DFT results

DFT-r2SCAN run on polar orthorhombic HfO2 [Pca21], Si_Hf-Al_Hf complex, charge -1, C1 symmetry, local vibrational mode: the 3rd highest of 3 (remark: its lab check passed, but had no case like this; may lie within the host's longitudinal optical band) finished: harmonic frequency = 833 1/cm, ω_harm (defect ²⁸Si → ³⁰Si) = 822 1/cm, ω_harm (¹⁶O→¹⁸O, one O at 1.67 Å from defect Si) = 820 1/cm
HSE06 + one-dimensional multiphonon theory run on zinc-blende GaAs [F-43m], Ag on Ga's site, net spin 1 μB at charge -1 and 0 μB at charge -2 (remark: from an extrapolated curve; other routes probably dominate; such values missed their lab check badly, and real capture can be far faster) finished: direct nonradiative multiphonon hole capture cross section at room temperature, initial charge state -2 = 4.3e-20 cm², direct nonradiative multiphonon hole capture cross section at T = 150 K, initial charge state -2 = 1.8e-22 cm², direct nonradiative multiphonon hole capture cross section at T = 450 K, initial charge state -2 = 1.6e-18 cm², Cp (300 K, direct multiphonon capture, defect charge q = -2 before capture) = 6.7e-13 cm³/s, Ea of the hole-capture cross-section σp(T) around 300 K (initial charge state q = -2) = 0.23 eV
r2SCAN on r2SCAN+rVV10 geometries run on Si(100)-(2×1) with one NH2 and one H coadsorbed on each dimer in a non-alternating arrangement along the row, F atom (in F4S, which has no bond to the surface; bonded to S; accepting an H bond from N; one of 2 alike) of reacted SF6 (split into F4S (with no bond to the surface) and 2 × F (on Si)), areal coverage of 0.85 per square nanometer (remark: other products may be lower) finished: Bader charge on F in the ground state = -0.66 e, Bader charge of F with the core hole (hole charge included) = 0.04 e, extra electrons in the adsorbate's Bader volumes with the core hole relative to the ground state (overestimate of charge transfer) = 0.19
r2SCAN+rVV10 run on substitutional Mg on the Ti site at the 180° domain wall lying in the (100) plane of tetragonal BaTiO3, a and b fixed to the SrTiO3 lattice, q = -2, defect site (0.5, 0.5, 0.5) in the paraelectric reference cell, 65 Å² of wall per defect finished: d_min(Mg) at the lowest-energy domain-wall site = 2.03 angstrom, q_Bader(Mg) at the most stable domain-wall site = 1.75 e, smallest Mg bond length, lower-energy domain = 2.03 angstrom, Bader charge on Mg in the energetically favored domain = 1.75 e
r2SCAN ΔSCF on r2SCAN+rVV10 geometries run on hydroxylated β-Ga2O3(010), with 5.8 terminal OH and 5.8 bridging OH per nm², Ta atom (in C8H24N4Ta; bonded to 4 N, and to O of the surface) of the adsorbed product of the step O-H* + Ta(NMe2)5 → O-Ta(NMe2)4* + HNMe2, coverage 0.73 per nm² (remark: not checked against measurements; the product may have lower forms; less sure for a transition metal in a compound) finished: core-level Ta 4f7/2 binding-energy shift relative to Ta bonded to 5 N in gaseous Ta(NMe2)5 = -0.16 eV, initial-state part of the Ta 4f7/2 shift (relative to Ta bonded to 5 N in gaseous Ta(NMe2)5) = 0.51 eV, final-state (screening) part of the Ta 4f7/2 shift (relative to Ta bonded to 5 N in gaseous Ta(NMe2)5) = -0.67 eV
PBEsol on rescaled r2SCAN geometries run on MoSi2 [I4/mmm], interstitial P, under 1 bar each of PH3 and H2, if no compound forms (remark: not checked against measurements) finished: log10 of the phosphorus solubility (atoms per host atom) at 100 °C = -70.6, log10 of the phosphorus solubility (atoms per host atom) at 400 °C = -38.8, log10 of the phosphorus solubility (atoms per host atom) at 800 °C = -23.9
optB86b-vdW run on a bilayer of WSSe (Se-W-S from the bottom) on WSSe (S-W-Se from the bottom) in AbA BcB stacking, under a vertical pressure of 4 GPa, sites lettered from the bottom, anions in capitals (remark: not checked against measurements) finished: valence band edge referenced to the upper vacuum level = -5.710 eV, conduction band minimum relative to the top vacuum level = -4.440 eV
harmonic transition-state theory on rev-vdW-DF2 run on *SiF2CH3 → *SiFCH3 + *F on the Si/Ti-terminated Ti5Si3(0001) facet (remark: this method missed its lab check on barriers; the program warned about an electronic state) finished: log10 kf(200 °C) in s⁻¹ = 1.3, log10 kf(300 °C) in s⁻¹ = 3.3, log10 kf(400 °C) in s⁻¹ = 4.7, log10 of the site-normalized backward rate constant in s⁻¹ at unit coverages, 300 °C = -3.0
TASK run on Au on Si's site near the interface of pseudomorphic Si0.75Ge0.25 on Si(001), 2.0 Å into Si from interface 1, 4-fold Si-coordinated site (remark: one site in one model) finished: effective correlation energy U for defect charge q = +1 = 0.34 eV, effective correlation energy U for defect charge q = 0 = 0.28 eV, effective correlation energy U for defect charge q = -1 = 0.59 eV
PBE0-D3(BJ)//ωB97X-D3(BJ) run on the gas-phase oxidative addition Rh(Me-amd)(CO)2 + PH3 → RhH(Me-amd)(PH2)(CO)2, Me-amd: N,N'-dimethylacetamidinate (remark: the same calculation in ωB97M-V missed its lab check on activation energies) finished: enthalpy barrier at 298 K with respect to the free reactants on the singlet potential energy surface = 54.4 kJ mol⁻¹
r2SCAN+rVV10//rev-vdW-DF2 run on dissociation of H from adsorbed BHOC(CF3)(CHC(CF3)(O)), leaving BOC(CF3)(CHC(CF3)(O))* with H* also adsorbed, at Ir(100) (remark: not checked against measurements) finished: ΔEr (each adsorbed species calculated separately) = -1.02 eV
DFT-r2SCAN run on rhombohedral LaAlO3 [R-3c], F migration by the vacancy mechanism, path: the lowest for long-range travel, on O's site, paired with a vacancy of O, charge +1 (remark: rough, as the host's stress is far from linear; a rival form or path lies close; the pair may not be bound; an unconfirmed saddle; not checked against measurements) finished: migration volume (positive if pressure raises the barrier) = 6.8 Å3, ∂Em/∂ε_biax in the (001) plane, tensile strain positive = -37 meV/%, minimum strain derivative of the migration barrier over orientations, uniaxial stress along [100] (tensile strain positive) = -50 meV/%, max. dE_m/dε over orientations (uniaxial stress ∥ [100], tensile ε > 0) = 24 meV/%
PBEsol on HSE06 geometries run on beta-N4Si3 [P63/m], Hf_Si-C_Si complex, charge -3, spin 1/2, about C1 symmetry, nucleus: Si with 4 N at 1.69 to 1.75 Å, 4.06 Å from the atom with the most spin finished: Voronoi spin population of the atom = 0.009 electrons
PBEsol ΔSCF on r2SCAN+rVV10 geometries run on hydroxylated (1-102) surface of α-Al2O3 with OH coverages of 4.1 nm⁻² (terminal) and 4.1 nm⁻² (bridging), C atom (bonded to 2 C and N) of intact adsorbed aniline, areal coverage of 0.82 per square nanometer finished: C 1s binding energy (referenced to the vacuum level of the adsorbate-free surface, calibrated to one measured line) = 290.88 eV
r2SCAN ΔSCF run on amorphous multicomponent oxide with In, Ga and Zn cations in a mole ratio of 3:1:2, O atom (neighbours Ga at 1.98 Å (which has 4 O), Zn at 2.11 Å (4 O), In at 2.12 Å (5 O), Ga at 2.22 Å (5 O); 2.39 Å from the defect) at an O vacancy (charge 0; the missing O was bonded to 3 In and 1 Ga; nearest metals In at 1.5 Å, Ga at 1.8 Å, In at 2.3 Å, In at 2.4 Å and Zn at 3.0 Å) (remark: not checked against measurements; a learned potential made the glass; it may ionize in a larger cell) finished: O 1s binding energy relative to the average for oxygen in the defect-free film = 0.01 eV
DFT-r2SCAN run on α-quartz O2Si, F_O-C_Si complex, total magnetic moment 0 μB for q = +1 and 1 μB for q = 0, metastable configuration at q = 0 (remark: such energies were too low in their lab check) finished: vertical emission energy for radiative electron capture at charge state +1 = 0.44 eV, vertical photoionisation energy for electron release from charge state 0 = 4.85 eV, photon energy of vertical emission on hole capture at charge 0, if radiative = 1.75 eV, vertical valence-band-to-defect transition energy, initial charge +1 = 6.17 eV
HISS run on HfSiO4 [I41/amd], Sb on Hf's site, net spin 1 μB at charge -2 and 0 μB at charge -3 (remark: one charge is never the lowest (negative U); this method missed its lab check) finished: ε(−2/−3) − Ev = 7.45 eV, Ec − ε(−2/−3) = 0.76 eV
r2SCAN+rVV10 run on a-GeSe2, reaction Ge-Se + NH3 → Ge-NH2 + H-Se of one molecule with one Ge-Se bond, at one 2.4 Å bond picked for a low product, with the attacked Ge bonded to 4 Se, and the leaving Se to 1 Se and 1 Ge at an angle of 108° to the bond, with the molecule beside it, before it reacts (remark: a learned potential made the glass) finished: Ge···Se separation of the attacked centre and the leaving atom = 2.55 angstrom, Ge–N distance (attacked atom to the molecule's N) = 2.18 angstrom, distance between the attacking molecule's nitrogen and the transferring hydrogen = 1.02 angstrom, distance of the transferred hydrogen atom from the leaving selenium atom = 3.10 angstrom
PBEsol on HSE06 geometries run on GaN, Au_Ga defect, charge +1, spin 3/2, about C3v symmetry, nucleus: Ga with 4 N at 1.93 to 1.96 Å, 3.25 Å from the atom with the most spin, mean of 3 alike finished: nuclear quadrupole coupling constant (NQCC) of gallium-69 = 11.4 MHz, Voronoi spin population of the atom = 0.006 electrons
DFT-HSE06 run on interstitial O near the interface of Al2O3 on Al0.25Ga0.75N(0001), 0.9 Å into the amorphous Al2O3 from interface 1, the Ga face, (0001), of Al0.25Ga0.75N against Al2O3, bonded to 3 Al at charge +1, bonded to 3 Al at charge -2 (remark: one site in one model; a metastable level; the defect moves or rebonds away from this site; this method missed its lab check) finished: trap energy ET − EV for the 0/-1 transition, with respect to the Al0.25Ga0.75N valence band = 2.04 eV, energy from the 0/-1 defect transition level up to the Al0.25Ga0.75N CBM = 1.67 eV, trap energy ET − EV for the 0/-1 transition, with respect to the a-Al2O3 valence band = 2.34 eV, trap depth below the conduction band of amorphous Al2O3, 0/-1 transition = 3.09 eV
DFT-r2SCAN run on 4H-CSi [P63mc], N_i-S_C complex, 4H polytype, charge -1, on the C site with 4 Si at 1.88 to 1.90 Å, atom: Si with 1 N at 1.76 Å, 3 C at 1.89 to 1.96 Å and 1 S at 2.27 Å, 1.8 Å from the defect finished: ground-state Bader charge of Si = 2.78 e, Si Bader charge variation ΔQ with respect to the perfect lattice = 0.04 e
r2SCAN+rVV10 run on MgSe2Zn [P-4m2], B_i defect, alloy with an ordered atomic arrangement finished: B–Se nearest-neighbour bond length for charge +3 = 2.11 angstrom, B–Zn nearest-neighbour bond length for charge +1 = 1.95 angstrom, B–Se nearest-neighbour bond length for charge 0 = 1.89 angstrom, B–Se nearest-neighbour bond length for charge -1 = 1.95 angstrom
TASK run on an O vacancy near the interface of Al2O3 on In0.5Ga0.5As(110), 3.3 Å into the amorphous Al2O3 from interface 2, the lower (110) face of In0.5Ga0.5As against Al2O3, at a site bonded to 3 Al (remark: one site in one model; shallow levels aren't counted) finished: stable charge state q for EF anywhere in the In0.5Ga0.5As band gap = 0.00 e
DFT-r2SCAN run on α-BeO, nickel interstitial migration, path: the lowest for long-range travel within one plane, charge 0 (remark: not checked against measurements) finished: migration energy ΔEm = 0.46 eV
RPBE//r2SCAN+rVV10 run on InP (001) (2x4 mixed-dimer reconstruction, otherwise clean), reaction H2(g) + Cl* → H* + HCl(g) (exchange with a surface group; the molecule's H atom bonds to the surface group's Cl atom, and the rest of the molecule stays on the surface) at a surface In atom, H bonded to a neighbouring P, A = 2.77 nm² per cell (remark: not checked against measurements) finished: activation energy from the adsorbed state = 1.47 eV, saddle-point energy relative to the separated reactants = 1.50 eV, Eb,rev referenced to the adsorbed products = 0.47 eV, overall energy barrier including desorption (largest rise from any state to a later one) = 1.50 eV
ωB97M-V/C-PCM//B3LYP-D4 run on the aqueous cleavage of the In-O bond of In(OH)2(H2O)-OZn(OH)(H2O)2 (a cluster model of an oxide of In, Ga, Zn or Sn, such as IGZO or ITO) by HCl, 3 further explicit waters, etchant at 1 mol/L, its parts already together, a path on which the metal first binds the new group (remark: this method missed its lab check; includes the metal's uptake of water; the metal may hold too few waters; forms with a further bridge, which can be much lower, were left out) finished: free energy of the pre-reaction complex with respect to the isolated reactants at 25 °C = -95.9 kJ mol⁻¹, activation free energy from the separated reactants to the first transition state (In–Cl bond formation) at 25 °C = -78.8 kJ mol⁻¹, intermediate free energy referenced to the free reactants (bond not yet broken, entering group other than water bonded to the metal, 25 °C) = -106.0 kJ mol⁻¹, ΔG_TS2 relative to the free reactants (In-O breaking, T = 25 °C) = -73.3 kJ mol⁻¹, Gibbs free energy of the product complex relative to the separated reactants at 25 °C = -90.1 kJ mol⁻¹
r2SCAN on HSE06 geometries run on m-O2Zr, Ag_Zr defect, charge 0, spin 1/2, about C1 symmetry, nucleus: Zr with 7 O at 2.06 to 2.25 Å, 4.76 Å from the atom with the most spin (remark: a lower, rearranged state exists; the isotropic part lacks core polarization; in a test radical the isotropic part was over 25% off the all-electron value) finished: ⁹¹Zr anisotropic hyperfine coupling constant b (A∥ = a + 2b) = -0.69 MHz
r2SCAN+rVV10 run on Ge(111), with one H on each top Ge atom, etch step I(g) → I (on the site's own Ge), with none of the surface's bonds parted (the first reaction of I• near the Ge-Ge back bond of (*Ge)3GeI), 1.25 nm² cell (remark: without the halogen atom's spin-orbit coupling) finished: change in zero-point energy on adsorption, before reaction = 0.01 eV
HISS run on O vacancy near the interface of amorphous Al2O3 on monolayer MoS2, 6.2 Å into the amorphous Al2O3 from interface 1, total charge +1, reaction: H in the O vacancy → the vacancy + H on a nearby anion (remark: one path at one site in one model; may include a change elsewhere in the stack; not checked against measurements) finished: Ea (forward) = 3.35 eV, barrier height for the reverse reaction = 0.89 eV, reaction energy ΔEr (EFS − EIS) = 2.46 eV
rev-vdW-DF2 run on CoCl* on Si-terminated CoSi2(111) precovered by CH3* at 5.4 nm⁻², simulation cell of 1.12 nm² in the surface plane (remark: this method missed its lab check on clean surfaces; the surface itself rearranges) finished: ΔEf (vs. Co(s), HCl(g), H2(g)) = -1.41 eV, E_ads − E_ads(clean surface), positive if weaker = -0.25 eV
r2SCAN on r2SCAN+rVV10 geometries run on adsorbate-free Cu(100), surface Cu atom (bonded to 8 Cu, and to Cl of the adsorbate; 0.1 Å above the adsorbate-free surface's top heavy atom; one of 6 alike) beside reacted SiCl4 (split into Cl3Si (on Cu) and Cl (on Cu)), areal coverage of 0.99 per square nanometer (remark: other products may be lower) finished: Bader charge on Cu in the ground state = 0.13 e, Bader charge of Cu with the core hole (hole charge included) = 0.62 e, max–min spread in initial-state Cu 2p3/2 chemical shifts among like atoms = 0.06 eV
DFT-r2SCAN run on tin at the coherent heterophase boundary joining the (111) plane of iridium to the (0001) plane of ruthenium, 0.77 nm² of interface per solute atom, supercell with 1:1 surface cells, rotation angle 0°, in-plane strains in Ru of 0.5% and 0.5% (remark: not checked against measurements; an idealized interface, with no sites tried inside the Ru) finished: energy change on moving the solute from a substitutional site in bulk Ir to the most stable segregation site = -0.04 eV